amorphous HfO2 with 6.7×10¹⁴ OH/cm², reaction HfCl4 → HfCl3* + Cl* at a full inhibitor layer of bis(dimethylamino)dimethylsilane (bound by SiMe2(NMe2)2 + H* → SiC4H12N* + C2H7N; 1.7 per nm²), 1.19 nm² surface unit cell, gas-phase pressure of 10 Pa | transition-state theory on rev-vdW-DF2//r2SCAN+rVV10 (remark: not checked against measurements; includes a rearrangement of the surface; one patch of a glass that a learned potential made; the product can fall back, so it assumes a further step that takes 1 s; with estimated vibrations) | log10 of the net rate per site in s⁻¹ at 150 °C, ignoring competing reactions: -11.5 | log10 of the net rate per site in s⁻¹ at 250 °C, ignoring competing reactions: -9.1 | log10 of the net rate per site in s⁻¹ at 350 °C, ignoring competing reactions: -7.7
Si (elemental silicon), defect pair of substitutional C and a Cu interstitial, total spin moment of 1 μB in the 0 charge state and 0 μB in the -1 charge state, with a metastable structure in the 0 charge state | HSE06 (remark: one charge is never the lowest (negative U); the pair isn't bound at some charges; such energies were too low in their lab check) | vertical photoionization energy for electron emission from charge state -1: 0.83 eV | vertical emission energy for recombination of a valence band hole with the defect in charge state -1: 0.31 eV | vertical optical transition energy for hole ionization at q = 0: 1.11 eV
amorphous Si3N4 with 4.3 NH2 and 4.3 NH per nm², MoO2Cl2 adsorbed on a full inhibitor layer of benzenethiol (bound by PhSH + NH2* → C6H5S* + NH3; 3.4 per nm²), less one molecule per cell,, 1.16 nm² cell | transition-state theory on HSE06-D3(BJ)//r2SCAN+rVV10 (remark: not checked against measurements; one patch of a glass that a learned potential made; the slab has a lower form; with estimated vibrations) | Arrhenius Ea for molecular desorption at 400 °C: 1.28 eV | log10 of the molecular desorption rate constant in s⁻¹ at 250 °C: 5.0 | log10 of the molecular desorption rate constant in s⁻¹ at 400 °C: 7.7 | log10 of the molecular desorption rate constant in s⁻¹ at 550 °C: 9.5
Ru2Al3 (space group I4/mmm), atomic site-swapping disorder, LRO parameter 0.90, ordered = 1, random = 0 | r2SCAN on PBEsol geometries (remark: run without spin, though such a defect may be magnetic) | rough proportion of the projected density of states (PDOS) at the Fermi energy due to aluminum: 7 % | rough proportion of the projected density of states (PDOS) at the Fermi energy due to ruthenium: 93 %
Sr/Sn co-doped zinc-blende GaN (25% Sr and 25% Sn, as fractions of cation sites), stress-free, Ga24Sr12Sn12N48 SQS supercell, one configuration | PBEsol (remark: the same calculation in HSE06 missed its lab check; a structure has almost no gap, so the k-mesh may be too coarse) | calculated bandgap energy (counting any defect levels): 0.00 eV
surface step SiH3OC(CF3)(CHC(CF3)(O))* → SiH2OC(CF3)(CHC(CF3)(O))* + H* on the Ir(211) surface | rev-vdW-DF2 (remark: it probably has a faster way to split; the saddle is mainly another motion than the bond's breaking) | Si–H distance in the transition state, breaking bond: 1.50 angstrom | transition-state imaginary-mode wavenumber with immobile slab atoms, sign dropped: 47 cm-1 | net Bader charge of the adsorbate at the transition state: -0.59 e | zero-point vibrational energy correction to the forward reaction barrier: -0.01 eV
α-cristobalite SiO2(101) with 4.9 Q³ silanols/nm², O atom (in C4H10AlO4; bonded to C and Al; accepting an H bond from O) of the adsorbed product of the step O-AlMe(OiPr)* + O3 → O-Al(OiPr)(OOOMe)* (earlier: AlMe2(OiPr) monomer binds at O-H and loses Me as CH4), adsorbate coverage of 0.61 per nm² | r2SCAN+rVV10 (remark: the product may have lower forms) | d(O–C): 1.44 angstrom | d(O–Al): 1.72 angstrom | accepted H-bond length (H···acceptor, O donor): 1.58 angstrom | height relative to the topmost heavy atom of the surface before adsorption: 1.3 angstrom
CH3CH2CH2CH2 on the (10-11) surface of ruthenium | rev-vdW-DF2 | shortest C–Ru bond length between adsorbate and surface: 2.25 angstrom | shortest H–Ru bond length between adsorbate and surface: 1.90 angstrom | longest C-H bond length in the adsorbate: 1.18 angstrom | longest carbon-carbon bond length in the adsorbate: 1.53 angstrom
low-density a-InGaZnO4 model with ρ = 5.53 g·cm⁻³, In atom (neighbours O at 2.04, 2.06, 2.11, 2.23 and 2.29 Å; nearest metal In at 3.19 Å; 2.81 Å from the defect) at interstitial H (charge 0; as H on metal; nearest metals In at 2.1 Å, In at 2.7 Å, In at 2.8 Å, Zn at 3.0 Å and In at 3.4 Å) | LAK on r2SCAN geometries (remark: a learned potential made the glass; the isotropic part lacks core polarization; this form is never the stable one in HSE06) | ¹¹⁵In hyperfine tensor average (Axx + Ayy + Azz)/3: -58.7 MHz | ¹¹⁵In hyperfine interaction along the principal axis of weakest coupling: -56.4 MHz | middle eigenvalue of the In-115 hyperfine matrix (ordered by magnitude): -59.8 MHz | largest-magnitude principal value of the ¹¹⁵In hyperfine tensor: -60.0 MHz
a free-standing (100) film of 6 cation layers cut from polar orthorhombic (Pca21) Hf0.5Zr0.5O2, polar axis c, Hf and Zr in alternate planes, with 1 HF taken up on each face per 26 Å² cell | r2SCAN+rVV10 (remark: not checked against measurements) | effective coordination number in cation layer 1, counted from the positively polarized surface: 6.2 | effective coordination number in cation layer 2, counted from the positively polarized surface: 6.6 | effective coordination number in cation layer 3, counted from the positively polarized surface: 6.7 | effective coordination number in cation layer 4, counted from the positively polarized surface: 6.7 | effective coordination number in cation layer 5, counted from the positively polarized surface: 6.6 | effective coordination number in cation layer 6, counted from the positively polarized surface: 6.1
H_O (one H on an O site) in amorphous In-Ga-Zn oxide with In:Ga:Zn = 3:2:1, charge +1, H coordinated by Ga at 1.64 Å and Zn at 1.89 Å, nearest-neighbour O of H at 2.64 Å | r2SCAN (remark: a learned potential made the glass; this method's wavenumbers just missed their lab check) | largest harmonic wavenumber of the hydrogen vibrations: 1580 cm-1 | Bader charge of the hydrogen atom: -0.46 e
reaction Al(CH3CH(CH2)CH3)(Cp)* → Al(CH3CH(CH2)CH3)* + (Cp)* on Al-terminated θ-CuAl2(001) | harmonic transition-state theory on r2SCAN+rVV10//rev-vdW-DF2 (remark: the same calculation in rev-vdW-DF2 missed its lab check on barriers; the path may not begin at the reactant's pose; no saddle was found on the path) | lg(k_rev/s⁻¹) at 300 °C, site-normalised, unit coverages: 9.7
180° polarization domain wall on (31-40) in wurtzite-structure GaP, IDB* with kinks 3.5 u.c. apart, migration step = shift of the existing kinks | HSE06 on r2SCAN+rVV10 geometries (remark: not checked against measurements) | areal energy density of the domain wall: 266.3 mJ/m² | domain-wall migration barrier per unit area: 142.9 mJ/m²
gas-phase reaction Fe(CO)4(PEt3) → Fe(CO)3(PEt3) + CO | a collision-limit estimate on ωB97M(2)//PBE0-D3(BJ) (remark: not checked against measurements; the functionals disagree widely; far from the other functionals; a ground state's spin is unsure) | upper-limit estimate of log10(k∞ / s⁻¹) at T = 200 °C: -12.6 | upper-limit estimate of log10(k∞ / s⁻¹) at T = 300 °C: -6.9 | upper-limit estimate of log10(k∞ / s⁻¹) at T = 400 °C: -2.9
ZrBr (zirconium(I) bromide) (space group R-3m) | r2SCAN+rVV10//rev-vdW-DF2 (remark: not checked against measurements) | formation enthalpy (from solid Zr and Br₂ gas): -1.35 eV per atom
CH2OH⁺ + CH2OH⁻ channel in electron-impact dissociation of gas-phase HOCH2CH2OH, parent molecule: ethylene glycol | CCSD(T)//ωB97X-D3(BJ) (remark: not checked against measurements) | thermochemical threshold at 0 K: 11.31 eV